Simulation summary

We ran r2SCAN on Co2O3 [C2/m] and found that its net magnetic moment is 0.0 μB/atom.
We ran r2SCAN on Fe4GeO8 [P6_3mc] and found that its net magnetic moment is 0.0 μB/atom.
We ran r2SCAN on Zr2PbBaO6 [Imm2] and found that its net magnetic moment is 0.0 μB/atom.
We ran r2SCAN on SrCrSnAs2 [Pbcm] and found that its net magnetic moment is 0.0 μB/atom.
We ran r2SCAN on Ga2Mg3O6 [Pmma] and found that its net magnetic moment is 0.0 μB/atom.
We ran r2SCAN on WIn4O5 [C2/m] and found that its net magnetic moment is 0.0 μB/atom.
When NbCoSr3N4 [C2/c] is calculated with r2SCAN (remark: the magnetic order is undecided), the net magnetic moment is 0.2 μB/atom.
We ran r2SCAN on Mg3FeInN4 [P2/m] and found that its net magnetic moment is 0.0 μB/atom.
We ran r2SCAN on RbF [Cmcm] and found that its net magnetic moment is 0.0 μB/atom.
When Zn2Mn3Ge5 [P4/mmm] is calculated with r2SCAN (remark: the magnetic order is undecided), the net magnetic moment is 0.2 μB/atom.
We ran r2SCAN on W2B [I4/mcm] and found that its net magnetic moment is 0.0 μB/atom.
We ran r2SCAN on AlCo2Ge [Fm-3m] and found that its net magnetic moment is 0.3 μB/atom.
When TaNb2Te5 [C2221] is calculated with r²SCAN+rVV10 (remark: the magnetic order is undecided), the net magnetic moment is 0.0 μB/atom.
When AlIn2N2 [Pm] is calculated with r2SCAN, the net magnetic moment is 0.0 μB/atom.
When PtN2 [Pa-3] is calculated with r2SCAN, the net magnetic moment is 0.0 μB/atom.
We ran r2SCAN on RuZrCu2O6 [Pmn2_1] and found that its net magnetic moment is 0.0 μB/atom.
When HfFeMnN3 [Pc] is calculated with r2SCAN, the net magnetic moment is 0.0 μB/atom.
We ran r²SCAN+rVV10 on CuSeS3 [P2_12_12_1] and found that its net magnetic moment is 0.0 μB/atom.
We ran r²SCAN+U on CrGa2O5 [P-1] (remark: the magnetic order is undecided) and found that its net magnetic moment is 0.2 μB/atom.
When Mn3CdO4 [P-43m] is calculated with r²SCAN+U, the net magnetic moment is 0.0 μB/atom.
When IrBi2Se5 [P-1] is calculated with HSE06+D3, the net magnetic moment is 0.0 μB/atom.
We ran r2SCAN on W3NbTi10N14 [P1] and found that its net magnetic moment is 0.0 μB/atom.
When In2PbSe4 [Pnma] is calculated with r²SCAN+rVV10, the net magnetic moment is 0.0 μB/atom.
We ran PBEsol on Al2Mn3CrB4 [Pmm2] and found that its net magnetic moment is 0.0 μB/atom.